formula & method & bulk modulus [GPa] & lab value \\
\hline
metallic rhodium & DFT-PBEsol & 286 & bulk modulus 270.4 GPa (measurement temperature between 1 and 300 K) \\